DFT results

crystal; system; theory; remark; complexation free energy at 25 °C (reactant complex minus separated reactants) [kJ/mol]; free energy of TS1 (Si–O formation with H transfer) relative to the isolated reactants at 25 °C [kJ/mol]; Gibbs free energy of the first intermediate (adduct) relative to the separated reactants at 25 °C [kJ/mol]; Gibbs free energy of TS2 (Si–Si bond cleavage) relative to the separated reactants at 25 °C [kJ/mol]; Gibbs free energy of the second intermediate (bond cleaved, new group on the central atom) relative to the separated reactants at 25 °C [kJ/mol]; relative Gibbs energy of the third transition state (hydrogen transfer, 25 °C, separated reactants = 0) [kJ/mol]
the aqueous cleavage of the Si-Si bond of Si(OH)-Si under the dimer of a nine-atom cage cut from Si(100) and capped with H (a cluster model of silicon) by OH⁻; 3 further explicit waters, etchant at 1 mol/L, associative path; ωB97M-V/SMD//B3LYP-D4; this method missed its lab check; -17.7; 34.0; 3.7; 6.2; -16.2; -3.2